r²SCAN predicts that Sc2ZrN2 [Immm] has an elastic constant C11 of 359 GPa, an elastic constant C12 of 83.9 GPa, an elastic constant C13 of 73.5 GPa, an elastic constant C22 of 306 GPa, an elastic constant C23 of 94.4 GPa and an elastic constant C33 of 297 GPa.
r²SCAN predicts that Sc11Sb3O24 [P1] has an elastic constant C11 of 342 GPa, an elastic constant C12 of 104 GPa, an elastic constant C13 of 116 GPa, an elastic constant C22 of 331 GPa, an elastic constant C23 of 108 GPa and an elastic constant C33 of 322 GPa.
r²SCAN predicts that orthorhombic AlLaNi2 [Pmmn, orthorhombic] has an elastic constant C11 of 167 GPa, an elastic constant C12 of 42.7 GPa, an elastic constant C13 of 59.7 GPa, an elastic constant C22 of 131 GPa, an elastic constant C23 of 64.1 GPa and an elastic constant C33 of 121 GPa.
r2SCAN+rVV10 gives triclinic C3H10Cu2N14 [P-1, triclinic] an elastic constant C45 of -1.1 GPa, an elastic constant C46 of -2.2 GPa and an elastic constant C56 of 1.8 GPa.
r²SCAN predicts that trigonal ordered HfSb0.5As0.25P0.25 [P-3m1, trigonal] has an elastic constant C11 of 181 GPa, an elastic constant C12 of 84.4 GPa, an elastic constant C13 of 97.7 GPa, an elastic constant C33 of 207 GPa, an elastic constant C44 of 116 GPa and an elastic constant C14 of -4.2 GPa.
r²SCAN gives tetragonal Al2CoHf2Ir2Ni [P-4m2, tetragonal] an elastic constant C11 of 317 GPa, an elastic constant C12 of 112 GPa, an elastic constant C13 of 168 GPa, an elastic constant C33 of 262 GPa, an elastic constant C44 of 99.9 GPa and an elastic constant C66 of 44.4 GPa.
r²SCAN gives CaIr2B2 [Fddd] an elastic constant C44 of 68.8 GPa, an elastic constant C55 of 93.7 GPa and an elastic constant C66 of 88.0 GPa.
r²SCAN gives orthorhombic GeIrP [Pmn2_1, orthorhombic] an elastic constant C44 of 159 GPa, an elastic constant C55 of 80.6 GPa and an elastic constant C66 of 150 GPa.
r²SCAN gives monoclinic Ag3Al5 [C2/m, monoclinic] an elastic constant C11 of 163 GPa, an elastic constant C12 of 64.7 GPa, an elastic constant C13 of 71.0 GPa, an elastic constant C22 of 135 GPa, an elastic constant C23 of 86.5 GPa and an elastic constant C33 of 144 GPa.
r²SCAN predicts that rhombohedral AgBaZn2 [R-3m, rhombohedral] has an elastic constant C11 of 89.1 GPa, an elastic constant C12 of 41.2 GPa, an elastic constant C13 of 20.3 GPa, an elastic constant C33 of 61.9 GPa, an elastic constant C44 of 4.2 GPa and an elastic constant C14 of 6.2 GPa.
r2SCAN+rVV10 gives BaLaCuTe2Se [Cmcm] an elastic constant C11 of 77.3 GPa, an elastic constant C12 of 32.2 GPa, an elastic constant C13 of 21.8 GPa, an elastic constant C22 of 62.0 GPa, an elastic constant C23 of 31.2 GPa and an elastic constant C33 of 90.8 GPa.
r2SCAN+rVV10 predicts that hexagonal ordered W0.25Mo0.75TeS [P-6m2, hexagonal] has an elastic constant C11 of 175 GPa, an elastic constant C12 of 53.7 GPa, an elastic constant C13 of 11.4 GPa, an elastic constant C33 of 48.7 GPa and an elastic constant C44 of 16.5 GPa.
r²SCAN predicts that orthorhombic AlNiRuY2 [Imm2, orthorhombic] has an elastic constant C11 of 162 GPa, an elastic constant C12 of 90.3 GPa, an elastic constant C13 of 86.1 GPa, an elastic constant C22 of 148 GPa, an elastic constant C23 of 62.5 GPa and an elastic constant C33 of 154 GPa.
r2SCAN+rVV10 gives orthorhombic CaSn4Te5 [Immm, orthorhombic] an elastic constant C44 of 15.0 GPa, an elastic constant C55 of 60.2 GPa and an elastic constant C66 of 16.3 GPa.
r2SCAN+rVV10 predicts that rhombohedral In2P2Sr [R-3m, rhombohedral] has an elastic constant C11 of 117 GPa, an elastic constant C12 of 27.4 GPa, an elastic constant C13 of 32.4 GPa, an elastic constant C33 of 111 GPa, an elastic constant C44 of 34.9 GPa and an elastic constant C14 of 14.1 GPa.
r2SCAN+rVV10 gives NaInBr4 [P212121] an elastic constant C44 of 6.8 GPa, an elastic constant C55 of 6.6 GPa and an elastic constant C66 of 6.2 GPa.
r2SCAN+rVV10 predicts that LaSbTe [Pnma] has an elastic constant C11 of 94.6 GPa, an elastic constant C12 of 31.8 GPa, an elastic constant C13 of 28.2 GPa, an elastic constant C22 of 108 GPa, an elastic constant C23 of 44.5 GPa and an elastic constant C33 of 95.3 GPa.
r²SCAN predicts that orthorhombic ordered SrIn0.75Al0.25 [Pmm2, orthorhombic] has an elastic constant C44 of 28.9 GPa, an elastic constant C55 of 14.0 GPa and an elastic constant C66 of 31.7 GPa.
r²SCAN gives tetragonal Ca2CoGe4Ir3 [P-4m2, tetragonal] an elastic constant C11 of 164 GPa, an elastic constant C12 of 102 GPa, an elastic constant C13 of 116 GPa, an elastic constant C33 of 188 GPa, an elastic constant C44 of 46.5 GPa and an elastic constant C66 of 47.4 GPa.
r²SCAN gives eta-carbide CCo2Mo4 an elastic constant C11 of 479 GPa, an elastic constant C12 of 188 GPa and an elastic constant C44 of 129 GPa.
r2SCAN+U predicts that triclinic Mo2O4Zn [P1, triclinic] has an elastic constant C11 of 205 GPa, an elastic constant C12 of 123 GPa, an elastic constant C13 of 132 GPa, an elastic constant C22 of 221 GPa, an elastic constant C23 of 140 GPa and an elastic constant C33 of 229 GPa.
r2SCAN+rVV10 gives CaLa2ScTe4 [P2/m] an elastic constant C44 of 47.3 GPa, an elastic constant C55 of 46.7 GPa, an elastic constant C66 of 32.1 GPa, an elastic constant C15 of -21.6 GPa, an elastic constant C25 of 23.0 GPa and an elastic constant C35 of -0.2 GPa.
r²SCAN predicts that cubic BrCu6IrO8 [Fm-3m, cubic] has an elastic constant C11 of 249 GPa, an elastic constant C12 of 138 GPa and an elastic constant C44 of 71.9 GPa.
r²SCAN predicts that monoclinic AgCa2NZn [P2_1/m, monoclinic] has an elastic constant C46 of 6.9 GPa.